Computed values

At the r2SCAN+rVV10 level, CuNbTe2 (P21/m) shows a highest ⁹³Nb NQR frequency of 5.05 MHz.